Computed values

HSE06 ΔSCF on r2SCAN+rVV10 geometries run on bare MgO(100), Sn atom (bonded to 4 N, and to O of the surface) of intact adsorbed Sn(NMe2)4, coverage 0.71 per nm² (remark: not checked against measurements) finished: Sn 3d5/2 binding-energy shift from the gas-phase Sn(NMe2)4 reference (Sn bonded to 4 N) = -0.51 eV
hybrid DFT (HSE06) run on beta-Si₃N₄, B_Si-O_N associate, N site with 3 Si ligands, mean bond length 1.74 Å, net spin moment 1 μB when the charge is -1 and 0 μB when it is -2, metastable geometry at charge -1 (remark: one charge is never the lowest (negative U); the pair isn't bound at some charges; from an extrapolated curve; such barriers missed their lab check, and real ones can be far lower) finished: classical h⁺ capture barrier (CCD curve crossing, q_initial = -2) = 1.29 eV
harmonic transition-state theory on r2SCAN+rVV10//rev-vdW-DF2 run on reaction Mo(N(CH3)2)4(NH)* + H* → Mo(N(CH3)2)3(NH)* + HN(CH3)2* on Mo/N-terminated β-Mo2N(001) (remark: the same calculation in rev-vdW-DF2 missed its lab check on barriers) finished: log10 k_fwd (s⁻¹ per site, unit coverages) at 200 °C = -1.2, log10 k_fwd (s⁻¹ per site, unit coverages) at 300 °C = 1.4, log10 k_fwd (s⁻¹ per site, unit coverages) at 400 °C = 3.2, log10 of the site-normalized backward rate constant in s⁻¹ at unit coverages, 300 °C = -6.0
DD-r2SCAN run on anatase TiO₂, V_Ti center, overall spin moment 1 μB when the defect charge is -3, 0 μB when it is -4 (remark: one charge is never the lowest (negative U); such values missed their lab check) finished: effective harmonic phonon energy of the q = -3 potential energy curve in the -3/-4 configuration coordinate diagram = 42 meV, E_rel (q = -4, from the q = -3 geometry) = 1.66 eV, HR factor, q = -4, starting at the q = -3 geometry = 30, effective harmonic phonon energy of the q = -4 potential energy curve in the -3/-4 configuration coordinate diagram = 51 meV, emission FWHM at 0 K for electron capture in charge state -3 = 0.69 eV
HSE06 on r2SCAN geometries run on amorphous indium-zinc oxide (5:1 In:Zn), O atom (bonded to 3 In; 2.87 Å from the defect) at an O vacancy (charge 0; the missing O was bonded to 4 In; nearest metals In at 1.9 Å, In at 1.9 Å, In at 2.3 Å, In at 2.4 Å and In at 3.8 Å) (remark: such values missed their lab check; a learned potential made the glass; it may ionize in a larger cell) finished: ¹⁷O quadrupole coupling C_Q (eQV_zz/h) = 6.84 MHz
r2SCAN molecular dynamics run on GaN (0001) bearing three Cl atoms for each four Ga atoms of the top layer, one impact of a neutral 25 eV Ar atom, impinging along the normal, 0.1 Å off the middle of the widest gap between top atoms, lateral distances 0.89 Å to Ga sitting 0.1 Å below the top and 0.96 Å to N sitting 0.7 Å below the top, 0 K slab, depths referenced to the host's top atom (positive below, negative above) (remark: one trajectory, not a mean) finished: kinetic energy of the projectile at t = 1.2 fs = 25.03 eV, kinetic energy of the projectile at t = 7.1 fs = 24.92 eV, kinetic energy of the projectile at t = 13 fs = 24.20 eV, kinetic energy of the projectile at t = 19.1 fs = 22.12 eV, kinetic energy of the projectile at t = 25.6 fs = 19.24 eV, kinetic energy of the projectile at t = 32.5 fs = 16.53 eV
HSE06 at r2SCAN's lattice run on rhombohedral LaAlO₃ (R-3c), V_La-Hᵢ associate, C2-symmetric defect with net charge -2 finished: length of the defect's H-O bond = 0.966 Å
rev-vdW-DF2 run on bare Ir(111), band of the bend of CH bonded to two C and Co (the 5th highest in wavenumber of 6 such; 2 modes per cell) at the reacting site after the step CoCp(CO)2 → Co(C5H5)(CO)* + CO*, 1.0 nm² cell (remark: such values missed their lab check in r2SCAN+rVV10; the product may have lower forms) finished: intensity-weighted band center in the harmonic approximation = 918 cm-1
LC-ωPBE-D3(BJ)/SMD//B3LYP-D4 with no outer waters and a literature proton hydration energy run on loss of H⁺ and 2 H₂O from [Hg(C₅H₇O₂)(H₂O)₃]⁺ in water to give [Hg(C₅H₇O₂)(OH)], ligand, in any protonation state: acetylacetonate (remark: the same calculation in ωB97M-V/SMD missed its lab check; the method's mean absolute error on like measurements is 4.1 log units) finished: −log₁₀ Ka (T = 25 °C) = -1.7
ωB97M-V/SMD//B3LYP-D4 with no outer waters run on aqueous [Pt(C₂H₃O₂)₂(H₂O)₂] complex, square planar, singlet, ligand bound by 2 carboxyl O; ligand, in any protonation state: acetate finished: E(HOMO) = -9.611 eV, LUMO eigenvalue (state may have diffuse character) = 0.746 eV, ΔE_solv (continuum model) = -66.7 kJ/mol, total dipole μ_tot = 2.22 D
ωB97M-V/SMD//B3LYP-D4 with 12 explicit outer waters run on complexation equilibrium [Mn(C₂O₄)(H₂O)₄](aq) + C₂O₄²⁻(aq) ⇌ [Mn(C₂O₄)₂(H₂O)₂]²⁻(aq) + 2 H₂O, ligand, in any protonation state: oxalate (remark: this method missed its lab check; the method's mean absolute error on like measurements is 2.5 log units) finished: log K for binding at 25 °C = 3.3, standard reaction free energy ΔG° at 25 °C = -18.9 kJ/mol
DFT (r2SCAN) run on amorphous In-Zn oxide (In:Zn = 1:5), H atom (neighbours Zn at 1.79 Å (which has 3 O), Zn at 1.82 Å (3 O), Zn at 2.00 Å (3 O); nearest O at 2.69 and 2.77 Å) at an O vacancy holding one H (charge -1; as H on metal; the missing O was bonded to 1 In and 3 Zn; nearest metals Zn at 1.8 Å, Zn at 2.0 Å, Zn at 2.2 Å, In at 2.7 Å and Zn at 3.0 Å) (remark: such values missed their lab check, which had only other elements; a learned potential made the glass; it may ionize in a larger cell; metals trap two of the electrons, and in HSE06 such forms are almost never as stable as charge +1; includes a lasting rearrangement of the glass) finished: ²H C_Q = -0.031 MHz, quadrupolar asymmetry parameter ηQ = 0.18
r2SCAN+rVV10 run on short-circuited VN(001)/PbZr₀.₅Ti₀.₅O₃(001)/VN(001) heterostructure with PbZr₀.₅Ti₀.₅O₃ in the tetragonal P4mm phase, 17 cation planes thick, ending in (Zr,Ti)O2, ordered alloy, rock-salt VN strained to fit the film, abrupt single-domain model, planes counted from the interface that the polarization points away from (remark: not checked against measurements) finished: cation–anion polar displacement along the film normal in cation plane 1 = 0.38 Å, cation–anion polar displacement along the film normal in cation plane 2 = 0.42 Å, cation–anion polar displacement along the film normal in cation plane 3 = 0.34 Å, cation–anion polar displacement along the film normal in cation plane 4 = 0.45 Å, cation–anion polar displacement along the film normal in cation plane 5 = 0.33 Å, cation–anion polar displacement along the film normal in cation plane 6 = 0.45 Å
DFT (r2SCAN) run on TaB₂ (P6/mmm), Si_B center finished: Bader charge on Si = 0.99 e, magnetic moment on the Si atom = 0 μ_B, relaxation volume = 9.0 Å³, minimum Si-B distance = 1.93 Å
PBEsol on HSE06 geometries run on diamond cubic Si (Fd-3m), Au on Si's site next to Ge on Si's site, charge +1, spin 1, about Cs symmetry, nucleus: Si with 4 Si at 2.35 to 2.36 Å, 5.87 Å from the atom with the most spin (remark: the ground state is unsure; the isotropic part lacks core polarization) finished: isotropic hyperfine constant a(²⁹Si) = -6.82 MHz, anisotropic HF interaction constant b for ²⁹Si (defined by A∥ = a + 2b) = -1.85 MHz
r2SCAN on HSE06 geometries run on zinc-blende GaP (F-43m), Zr_Ga center, charge -1, spin 1, about Td symmetry, nucleus: Ga with 4 P at 2.33 to 2.37 Å, 3.91 Å from the atom with the most spin, mean of 12 alike (remark: the isotropic part lacks core polarization; in a test radical the isotropic part was over 25% off the all-electron value) finished: isotropic hyperfine parameter a(⁶⁹Ga) = 122 MHz, b(⁶⁹Ga) (axial hf term, A∥ = a + 2b) = 1.92 MHz
DD-PBE0 on HSE06 geometries run on ordered Hf₀.₅Zr₀.₅O₂ (Pc), W_Hf-V_O associate, polar orthorhombic phase, Hf and Zr in alternate (001) planes, charge +1, spin 1/2, on the O site with 2 Hf and 2 Zr at a mean 2.19 Å, about C1 symmetry, nucleus: Hf with 7 O at 2.04 to 2.24 Å, 3.5 Å from the atom with the most spin finished: site spin magnetisation (Voronoi-cell integration) = 0.003 electrons
transition-state theory on r2SCAN+rVV10 run on amorphous Zr2Al2O7, reaction Zr-O + H2 → Zr-H + H-O of one molecule with one Zr-O bond, at one 2.23 Å bond picked for a low transition state, with the attacked Zr bonded to 7 O, and the leaving O to 3 Zr at angles of 87° and 146° to the bond (remark: not checked against measurements; a learned potential made the glass; other bonds change too; may be several orders of magnitude too high; the search is unsure in glasses with a metal; no tunnelling or back reaction) finished: log10(k/s⁻¹) at 25 °C, with the molecule already next to the bond = 7.2, base-10 logarithm of the per-bond reaction rate in s⁻¹ under equilibrium with the gas phase (p = 1 bar, T = 25 °C) = -12.0
HSE06 on r2SCAN geometries run on amorphous In-Ga-Zn oxide (In:Ga:Zn = 1:2:1), O atom (bonded to 2 Ga and 1 Zn; 3.76 Å from the defect) at interstitial H (charge +1; as a hydroxyl; nearest metals Zn at 2.4 Å, Ga at 2.4 Å, In at 2.6 Å, In at 2.6 Å and In at 2.7 Å) (remark: such values missed their lab check; a learned potential made the glass) finished: ¹⁷O quadrupole coupling C_Q (eQV_zz/h) = 6.57 MHz
LAK on r2SCAN geometries run on amorphous indium gallium zinc oxide with an atomic ratio of In:Ga:Zn = 1:3:2, In atom (bonded to 5 O; 2.78 Å from the defect) at interstitial H (charge +1; as a hydroxyl; nearest metals Zn at 2.5 Å, Zn at 2.5 Å, In at 2.6 Å, In at 2.7 Å and In at 2.8 Å) (remark: such values missed their lab check, which had only other elements; a learned potential made the glass) finished: ¹¹⁵In nuclear quadrupole coupling constant (C_Q) = 213 MHz
PBEsol ΔSCF on HSE06 geometries run on Al₂SiO₅-on-GaN heterostructure with (0001) substrate orientation, N atom (bonded to 4 Ga at 1.92 to 2.00 Å; 2.0 Å from the defect's centre; 1.5 Å into the GaN from the interface at the Ga face (0001) of GaN) at a Ga dangling bond (backed by three N) (charge 0; spin moment 1 μB; 0.8 Å into the GaN from the interface at the Ga face (0001) of GaN) in a stack (remark: atoms' shifts narrowly missed their lab check; one small model of the interface) finished: ΔEB^initial(N 1s) vs. the same atom without the defect = 0.18 eV, final-state component of the N 1s CLS vs. the same atom in the defect-free cell = -0.16 eV
RPBE run on Ru (Fm-3m), pure shear stress on the (111) plane in the [11-2] direction (remark: the same calculation in r2SCAN missed its lab check; in r2SCAN an instability sets in before the peak) finished: theoretical shear strength at the first true-stress peak = 21.4 GPa
rev-vdW-DF2 run on amorphous InGaZnO₄ with a surface OH density of 6.9 nm⁻², band of the O-H stretch of hydrogen-bonded OH bonded to Ga (one mode per cell) at the reacting site after the step O-H* + O-AlMe2* → (O)2AlMe* + CH4 (earlier: AlMe3 monomer binds at O-H and loses Me as CH4), simulation cell of 1.2 nm² (remark: not checked against measurements; one small patch, and a learned potential made the glass; the product may have lower forms) finished: integrated IR absorption intensity per cell, polarised along the surface normal = 6.1 km/mol
DFT (r2SCAN) run on cubic diamond (C), Mg_C-Cᵢ associate, charge -1, C1 but nearly Cs symmetry, local vibrational mode: the 2nd highest of 2 found about its light atoms, mostly of atoms other than the defect's C finished: mode frequency (harmonic) = 1615 cm-1, harmonic LVM wavenumber, ¹³C replacing ¹²C on one nearby C site = 1585 cm-1